Simulation summary

Crystal; Space group; Method; Remark; Formation enthalpy [eV per atom]
VCuPd2; I-4m2; r2SCAN meta-GGA; -; -0.19
Ni4AlGe3; Im-3m; r²SCAN+rVV10; -; -0.16
CoNiW2As4; P-3m1; HSE06 hybrid DFT; -; -0.15
V5In; Cmmm; PET-MAD-S 1.6 (machine-learned potential); -; 0.02
Cs2AsCl5; I4mm; TPSS; -; -1.43
CsCdHgGaSe4; C2; r2SCAN meta-GGA; -; -0.77
PtNi2Ga; I-4m2; DFT-LDA; -; -0.39
Ni4Ag; R-3m; r2SCAN meta-GGA; -; 0.19
ordered Ra2SrSe1.5S1.5; C2; r2SCAN meta-GGA; -; -2.28
SrHfNb2O8; P-3m1; DFT (PBEsol); -; -2.94
LiAgSO4; I-4; r2SCAN meta-GGA; -; -1.50
HfSn3S6Se2; R-3m; r2SCAN meta-GGA; -; -0.77
ordered Zr0.5Ti0.5Ge0.5Si1.5; C2; DFT (PBEsol); -; -0.60
Sc6Ni2PdZn3; Cmmm; r2SCAN meta-GGA; -; -0.52
Ba2AgPO6; I4/m; r²SCAN+rVV10; doubtful: it includes the strain energy of another functional's geometry; -2.06
RbLi2Sb; R-3m; DFT (PBEsol); -; -0.56
Na2CaCl4; Cmmm; DFT (PBEsol); -; -2.11
YInSb2S8; C2/m; SevenNet-l3i5+D3(BJ) (machine-learned potential); doubtful: it relaxed to a cell whose proportions differ from the given one's by over 8%; -0.67
ordered VSeBr0.75Cl0.25; Cm; HSE06+D3(BJ); -; -1.26
Ba2SbO6; Fm-3m; DFT-LDA; doubtful: it includes the strain energy of another functional's geometry; -1.78
Ta2V4N3; C2/m; r²SCAN+SOC; -; -1.03
Pb3CdTe3S; Pmmm; r²SCAN+rVV10+SOC; -; -0.43
K4Pb2Bi3Sb; Cm; PET-MAD-S 1.6 (machine-learned potential); -; -0.35
Ga7PAs4Sb2; R3m; DFT (PBEsol); -; -0.23